[HSE06 on r2SCAN geometries] amorphous InGaZnO₄ with a low mass density of 4.75 g cm⁻³, O atom (bonded to 1 In and 3 Zn at 1.87 to 2.24 Å), non-defective cell, melt-quench realization 3 (remark: such values missed their lab check; a learned potential made the glass): ¹⁷O quadrupole coupling constant (C_Q) = 4.15 MHz